compound & symmetry & system & theory & result \\
\hline
ordered Zn0.25Hg0.75S & R3m & - & MACE-MPA-0 (machine-learned potential) & shear modulus (VRH average) 16.77 GPa; E_Hill 45.36 GPa; elastic modulus C11 76.14 GPa; elastic modulus C12 37.29 GPa; elastic modulus C13 35.26 GPa; elastic modulus C33 94.28 GPa \\
SrSnS2 & Cm & - & hybrid DFT (HSE06) & theoretical Eg (direct) 0.884 eV; orientationally averaged effective hole mass (harmonic average) 0.162 m_e \\
ordered AgGaS1.5Te0.5 & C2 & (010) plane strained biaxially by -1.5% & DFT (r2SCAN) & average volume per atom 23 A^3/atom \\
HfRh2Zn & Fm-3m & in the HfAu2Zn lattice & DFT (r2SCAN) & room-temperature resistivity 25 μΩ·cm \\